First-principles data

| formula | system | method | remark | result |
|---|---|---|---|---|
| P-4m2 phase of GaAlAs2 with cadmium substituted for 6.25% of its gallium atoms (6.8×10²⁰ dopants per cm³) | ordered alloy phase, periodic dopants in the neutral charge state, undoped r2SCAN lattice vectors, spin-orbit effects omitted | HSE06 on r2SCAN geometries | not checked against measurements | Fermi level below the valence band edge 0.195 eV; Fermi level below the conduction band edge 1.961 eV |
| atomic O on the Si-terminated hexagonal MoSi2(10-11) surface | oxygen in the energetically favored site, area density 1.4 nm⁻² | BEEF-vdW on rescaled rev-vdW-DF2 geometries | the same calculation in rev-vdW-DF2 missed its lab check on pure metals | adsorption energy (O taken from gaseous H2O minus H2, negative if exothermic) -1.01 eV |
| amorphous gallium-zinc oxide (1:1 Ga:Zn) | O atom (neighbours Zn at 1.88 Å (which has 4 O), Ga at 1.88 Å (4 O), Zn at 2.07 Å (3 O), Zn at 2.25 Å (4 O); 2.67 Å from the defect) at interstitial H (charge -1; as H on metal; nearest metals Zn at 1.6 Å, Zn at 1.8 Å, Ga at 2.9 Å, Zn at 3.2 Å and Zn at 3.3 Å) | DFT-r2SCAN | not checked against measurements; a learned potential made the glass; usually not the lowest form at this charge; without the cell's charged background, about 0.2 eV higher per unit of positive charge; with the core hole its sign may differ | initial-state O 1s binding-energy shift (relative to its element's mean in the defect-free film) -0.37 eV; initial-state O 1s binding-energy shift (relative to the same atom without the defect) -0.69 eV |
| clean (110) facet of RuAl | ordered monolayer of the phosphonic acid C7H9O3P (R-PO(OH)2 → RPO3H* + ½ H2, R = benzyl), 3.19 molecules/nm², 2 per cell | r2SCAN+rVV10 on rev-vdW-DF2 geometries | this kind of calculation missed its lab check; r2SCAN+rVV10's magnetism here may be an artefact; such changes were mostly too negative | change in work function on coating -1.52 eV |
| hydrolysis of the Si–O bond in SiF3-OZr(OH)3 (zirconium silicate cluster model) by water in aqueous solution | alternative associative route rather than the lowest found, in neat water with 3 additional explicit waters | PBE0-D3(BJ)/SMD//B3LYP-D4 | this method missed its lab check; the metal has fewer neighbors than in many solids, so may react far more easily than its film; the metal may hold too few waters; forms with a further bridge, which can be much lower, were left out | Gibbs energy barrier at 25 °C (largest rise from the reactants or any minimum reached first) 49.5 kJ/mol |
| 2H-AlN | Zn_Al-V_Al pair, ground-state structure at each charge state q | DD-r2SCAN | the pair may not be bound; not checked against measurements | lowest principal value of the elastic dipole (positive if it expands the crystal) (charge -2, Fermi level at the valence band top) -2.7 eV; middle principal value of the elastic dipole (positive if it expands the crystal) (charge -2, Fermi level at the valence band top) 19.2 eV; highest principal value of the elastic dipole (positive if it expands the crystal) (charge -2, Fermi level at the valence band top) 22.4 eV |
| clean Rh(111) | ordered monolayer of the alkyne C12H5F17 (R-C≡CH → RCC* + ½ H2, R = 1H,1H,2H,2H-perfluorodecyl), 2.68 molecules/nm², 1 per cell | optB88-vdW on rev-vdW-DF2 geometries | this kind of calculation missed its lab check; such changes were mostly too negative; noisy by about 0.05 eV | change in work function on coating -0.12 eV |
| transition state of the gas-phase insertion Ti(CH3)2Cp2 + SiCl2 → Ti(SiCl2CH3)(CH3)Cp2 | singlet pathway | ωB97X-D3(BJ) | - | magnitude of the imaginary frequency 51 cm-1; total Hirshfeld charge on the first reactant's atoms 0.03 e |